A neutral Pt_Cu center (next to 2 Au, 6 Cu and 4 Pt) in Cu5AuPt2 (space group No. 139) (relative to the pure elements, supercell of 32 atoms) was studied in PET-OMat-S (machine-learned potential), where its ΔEf equals 0.27 eV.

Within r2SCAN, a neutral Si_Mn center in MnYSi (space group No. 62) (relative to the pure elements, supercell of 24 atoms) is found to have a ΔEf of 0.44 eV.